Simulation summary

r2SCAN+rVV10 gives Bi5InNa2 in I4/mmm, no. 139 a formation energy from the elements of -0.14 eV atom⁻¹.

r2SCAN+rVV10 predicts that V2Ba3O3S4 in P63, no. 173 has a formation energy from the elements of -2.44 eV atom⁻¹.

r2SCAN gives orthorhombic Ag2Se a formation energy from the elements of -0.13 eV atom⁻¹. Measurements on it find a formation enthalpy of -38 kJ/mol, or -0.131 eV/atom (298 K).

r2SCAN+rVV10 gives ordered Mg0.125Cd0.875Se in F-43m, no. 216 a formation energy from the elements of -0.81 eV atom⁻¹.

r2SCAN+U gives WCrFeO6 in P42nm, no. 102 a formation energy from the elements of -2.11 eV atom⁻¹.

r2SCAN gives Pt2LaCaP2 in P-3m1, no. 164 a formation energy from the elements of -1.41 eV atom⁻¹.

r2SCAN predicts that In5Ac in P4/mmm, no. 123 has a formation energy from the elements of -0.32 eV atom⁻¹.

r2SCAN predicts that ZrSc2O5 in Pnma, no. 62 has a formation energy from the elements of -3.68 eV atom⁻¹.

r2SCAN gives ZnSc3N2 in P63/mmc a formation energy from the elements of -1.49 eV atom⁻¹.

r2SCAN+U+rVV10 predicts that MnZnCl4 in R-3m, no. 166 has a formation energy from the elements of -1.48 eV atom⁻¹.

r2SCAN predicts that Fe3Se4S2 in Pm, no. 6 has a formation energy from the elements of -0.34 eV atom⁻¹.

r2SCAN gives Al16Ni3Sc4 in P4/mmm, no. 123 a formation energy from the elements of -0.51 eV atom⁻¹.

HSE06 gives SnHfO4 in P2/c, no. 13 a formation energy from the elements of -2.63 eV atom⁻¹.

r2SCAN+rVV10 gives K3AlF6 in Fm-3m a formation energy from the elements of -3.47 eV atom⁻¹. Experiment gives K3AlF6 (tetragonal, I41/a) a formation enthalpy of -3326.3 kJ/mol (298 K).

r2SCAN+rVV10 gives Nb7Ag3O19 in P63/m, no. 176 a formation energy from the elements of -2.48 eV atom⁻¹.

r2SCAN+rVV10 gives Al2Pt7Y in I4/mmm, no. 139 a formation energy from the elements of -0.89 eV atom⁻¹.

r2SCAN+rVV10 predicts that grossular (Al2Ca3Si3O12) has a formation energy from the elements of -3.38 eV atom⁻¹. As measured, it has a formation enthalpy of -6640 kJ/mol (grossular, 298.15 K).

r2SCAN predicts that PbAu3 in Pm-3m, no. 221 has a formation energy from the elements of 0.08 eV atom⁻¹.

r2SCAN predicts that Cu3Ca2Si5 in Ibam, no. 72 has a formation energy from the elements of -0.35 eV atom⁻¹.

r2SCAN gives L10 PdFe a formation energy from the elements of -0.12 eV atom⁻¹.

r2SCAN predicts that VTiCrSe4 in Cm, no. 8 has a formation energy from the elements of -1.08 eV atom⁻¹.

HSE06+D3 gives RbH2I3O9 in P1, no. 1 a formation energy from the elements of -0.63 eV atom⁻¹.

r2SCAN+D4 gives AuAsSe in Pca21, no. 29 a formation energy from the elements of -0.10 eV atom⁻¹.

r2SCAN+rVV10 gives Mg(ClO4)2 in P21/c a formation energy from the elements of -0.59 eV atom⁻¹. Experiment gives Mg(ClO4)2 (P21/c) a formation enthalpy of -588.3 kJ/mol (298 K).